First-principles data

compound; symmetry; system; method; remark; result
TiGeO4; C2/m, #12; -; MACE-MPA-0 (machine-learned potential); -; volume 11.3 Å³ per atom
magnesium iridium phosphide (MgIrP); Pnma, #62; (100)-oriented surface, 6.4 Å film; HSE06; -; density of states within about 0.2 eV of the Fermi level 0.434 states/eV per atom
Hf3ZrNi2Ge2Si2; Cm, #8; -; PBEsol; -; "density of states within about 0.4 eV of the Fermi level 0.498 states/eV per atom; energy of mixing from Hf2NiGeSi and Zr2NiGeSi in the C2/m structure 4.173 meV/atom"
In6Se3S5; R3m; P substituting for S (site 1 of 3), 1 in 10; HSE06; doubtful: it includes the strain energy of another functional's geometry; substitution energy -0.35 eV
Hf3SSe3Te2; P3m1, #156; -; rVV10; -; density of states within about 0.4 eV of the Fermi level 0.220 states/eV per atom
Zr-Mn-Ir compound ZrMnIr; C2/m, #12; Ti_Mn center, 1 in 12; SOGGA; doubtful; net spin moment of the cell 1.605 μB
strontium nickel fluoride (SrNi2F6); P-31m, #162; (11-20)-oriented surface, 7.8 Å film; HSE06; -; largest spin moment on one atom 1.796 μB
Ba3Pd2Ga2; Immm; (100) surface, 8.7 Å film; PBEsol; -; density of states within about 0.2 eV of the Fermi level 0.716 states/eV per atom
Pd2GeO6; -; neutral V_O center (next to 3 Pd) in a sheet, 27-atom cell, from the pure elements; HSE06; -; formation energy 1.65 eV
lanthanum chromium sulfide (LaCrS3); Pnma, #62; (010)-oriented surface, 7.5 Å film; AM05; doubtful: it includes the strain energy of another functional's geometry; surface energy 0.88 J/m²
KLaSiSe4; P2_1, #4; neutral V_Se center (site 2 of 4), 28-atom cell, from the pure elements; r2SCAN+D3(BJ); doubtful: it includes the strain energy of another functional's geometry; formation energy 2.73 eV
W2Mo2S3Te5; P3m1, #156; Sb_S center (site 3 of 3), 1 in 12; LDA; doubtful: the moment doesn't fit the electron count, so bands are partly filled on this k-mesh; theoretical gap between filled and empty levels 0.000 eV
Bi2TeSeS; C2/m, #12; -; SCAN+rVV10; doubtful: it includes the strain energy of another functional's geometry; energy of mixing from Bi2Te2S and Bi2Se2S in the C2/m structure 2.736 meV/atom
scandium copper sulfide (Sc2CuS); -; (110)-oriented slab, about 10 Å thick (on the ordered crystal's own axes), with Lu for the outermost Sc; HSE06; -; work function 2.97 eV
tantalum tungsten molybdenum nitride (Ta2WMo5N8); P3m1, #156; Bi_Mo center (site 2 of 5), 20% Bi; r2SCAN; doubtful: a label or description may not fit the structure that was computed; mean distance from the doped site to its 6 nearest neighbours 2.777 Å
RuNbO4; I41md; (110) surface, 7.2 Å film; HISS; doubtful; electron affinity 5.79 eV